DFT results

When cubic Mg4Mn6O15Rb (Im-3m) is calculated with r2SCAN+U, the J_s is 0.86 T and the spin polarisation at the Fermi level is 100 %.

We ran r²SCAN on hexagonal Al6CoSi2 (P-62m) and found that its second-order elastic constant C11 is 217 GPa, its second-order elastic constant C12 is 77.6 GPa, its second-order elastic constant C13 is 42.6 GPa, its second-order elastic constant C33 is 187 GPa and its second-order elastic constant C44 is 60.3 GPa.